Calculated properties

a Ge dangling bond (backed by three Si) near the interface of SiO2 on relaxed Si0.75Ge0.25(001), 0.6 Å into the Si0.75Ge0.25 from interface 2
functional: HISS
remark: one site in one model; shallow levels aren't counted
stable charge state at the VBM of Si0.75Ge0.25: 0.00 e
thermodynamically stable charge state at EF = E_CBM in Si0.75Ge0.25: -1 e